{"compound": "cubic ZnS:I (F-43m) with I_S on 3.12% of S sites, 8.0×10²⁰ cm⁻³", "system": "non-SOC calculation, ordered array of neutral impurities, host at its undoped r2SCAN lattice constants", "method": "TASK on r²SCAN geometries", "remark": "the same calculation in HSE06 missed its lab check; the mass is rough, as the band is strongly mixed; the sampled k-points may miss some valleys", "electron conductivity effective mass [m_e]": 0.464, "unscreened plasma energy ħω_p [eV]": 1.54}
{"compound": "P63mc phase of ZnO incorporating 2.6×10²¹ V atoms per cm³ in place of 6.25% of its Zn atoms", "system": "non-SOC calculation, ordered array of neutral impurities, host at its undoped r2SCAN lattice constants", "method": "DFT-r2SCAN", "remark": "the same calculation in HSE06 missed its lab check", "electron conductivity effective mass [m_e]": 0.647, "unscreened plasma energy ħω_p [eV]": 2.37}
{"compound": "iodine-doped 2H-MoTe2 (P63/mmc) at a doping level of 2.6×10²⁰ atoms/cm³ (1% Te-site substitution)", "system": "bulk layered structure, periodically repeated neutral impurities, r2SCAN+rVV10 lattice of the pure host, spin-orbit coupling not included", "method": "r²SCAN on r²SCAN+rVV10 geometries", "remark": "the same calculation in HSE06 missed its lab check; the sampled k-points may miss some valleys", "electron conductivity effective mass [m_e]": 0.570, "unscreened plasma energy ħω_p [eV]": 0.792}